| crystal | symmetry | system | functional | remark | substitution energy [eV] |
|---|---|---|---|---|---|
| Al2Cu2Ni | R-3m | Li dopant on a Ni site (LiNi), 1 of 7 replaced | r²SCAN+rVV10 | doubtful: it includes the strain energy of another functional's geometry | -0.2 |
| HfNbTi2O8 | Pmm2 | F substituting for O (site 8 of 8), 1 in 16 | r2SCAN meta-GGA | doubtful | 0.1 |
| In7GaAs8 | I-4m2 | P substituting for As (next to 4 In), 1 in 16 | GGA-PBEsol | - | 0.0 |
| B1 barium oxide | - | Cs dopant on a Ba site (CsBa), 1 of 27 replaced | r2SCAN meta-GGA | - | 4.0 |
| Hf3Si2 | P4/mbm | Fe substituting for Hf (6-fold site), 1 in 18 | HSE06 hybrid DFT | - | 2.3 |
| stannite Cu2HgSiTe4 | - | Mn dopant on a Si site (MnSi), 1 of 4 replaced | MACE-MPA-0 (machine-learned potential) | - | 0.1 |
| HfS3 (hafnium trisulfide) | P2_1/m | Ge dopant on a S site (GeS) (site 3 of 3), 1 of 24 replaced | PET-OMat-S+D3(BJ) (machine-learned potential) | - | 4.1 |
| CuGeInO4 | Cc | Sn dopant on a Ge site (SnGe), 1 of 4 replaced | GGA-PBEsol | - | 0.9 |
| ferroelectric orthorhombic zirconia | - | Re dopant on a Zr site (ReZr), 1 of 8 replaced | rMS-RPBEl | doubtful: it includes the strain energy of another functional's geometry | 8.2 |
| delafossite CuLaO2 | R-3m | Nb dopant on a Cu site (NbCu), 1 of 8 replaced | GGA-PBEsol | doubtful: two programs disagree under PBEsol | 1.4 |
| Zr6NO | P-31c | B substituting for O, 1 in 4 | r2SCAN meta-GGA | - | 5.5 |
| A15 AlV3 | - | Mo dopant on an Al site (Mo_{Al}), 1 of 8 replaced | BEEF-vdW | doubtful: it includes the strain energy of another functional's geometry | 0.2 |
| orthorhombic-II hafnium oxide | - | Sn dopant on a Hf site (SnHf), 1 of 8 replaced | GGA-PBEsol | - | 6.1 |
| Mo3Co3Al2 | R32 | Si substituting for Al, 1 in 8 | HSE06 hybrid DFT | doubtful: it includes the strain energy of another functional's geometry | 0.1 |
| Au3Si2Sr | P-1 | Al dopant on a Si site (AlSi) (6-fold site), 1 of 8 replaced | PET-MAD-S 1.6 (machine-learned potential) | - | -0.6 |
| zeta′-Au5Sn | - | Sc dopant on a Sn site (ScSn), 1 of 4 replaced | GGA-PBEsol | doubtful | -2.2 |